DFT results

- Al5P2As2Sb (R3m), at 6 GPa: GFN1-xTB (tight binding) (remark: without LO-TO splitting) highest phonon wavenumber at q = 0 (without LO–TO splitting) 513 cm^-1
- Mg2Cd3Te5 (R3m), -3% biaxial strain in the (10-10) plane, other dimensions held: DFT-PBEsol (remark: without LO-TO splitting) highest phonon wavenumber at q = 0 (without LO–TO splitting) 288 cm^-1